DFT results

r2SCAN+rVV10 with HSE06 band edges predicts that the GeI2/HfS3 vdW heterojunction has a conduction band step from HfS3 to GeI2 of 1.035 eV.

r2SCAN+rVV10 gives BaCu2Se2(101) [Pnma] grown on SrF2(111) [Fm-3m] a separation work of 0.62 J/m², a d_min (film–substrate) of 2.39 Å and an interface dipole (ID) of 1.67 eV.